Formula & System & Theory & Remark & Initial-state chemical shift of the O 1s binding energy from its mean in the defect-free film [eV] & Initial-state O 1s core-level shift (CLS) from the same atom's binding energy in the pristine structure [eV] \\
\hline
InGaZnO₄ (amorphous) & O atom (bonded to 3 In and 1 Ga; 2.55 Å from the defect) at interstitial H (charge +1; as a hydroxyl; nearest metals In at 2.4 Å, Zn at 2.5 Å, Zn at 2.6 Å, In at 2.6 Å and Ga at 2.7 Å) & r²SCAN & not checked against measurements; a learned potential made the glass; without the cell's charged background, about 0.2 eV higher per unit of positive charge; with the core hole its sign may differ & -0.36 & 0.05 \\